Computed values

SnGe2C in P-6m2, neutral Sn vacancy, 32-atom cell
functional: GAM
remark: doubtful: the moment doesn't fit the electron count, so bands are partly filled on this k-mesh
net spin magnetization integrated over the cell: 1.062 Bohr magnetons
largest atomic spin magnetic moment: 0.165 Bohr magnetons

In₂Ga₂BAs₅ in Cm, neutral In-on-As antisite defect (site 1 of 5), 50-atom cell
functional: r2SCAN+D3(BJ)-ATM
net spin magnetization integrated over the cell: 0.000 Bohr magnetons
largest atomic spin magnetic moment: 0.000 Bohr magnetons

MgScZrIr in F-43m
functional: SCAN+rVV10
remark: doubtful: it includes the strain energy of another functional's geometry
ΔH_f: -0.59 eV atom⁻¹

Hf₂Ni₂AlSb in Fdd2, Nb dopant on a Hf site, 1 in 8
functional: HSE06
remark: doubtful: the k-mesh, or the interpolation on it, may be too coarse
calculated largest E_g near the Fermi energy: 0.633 eV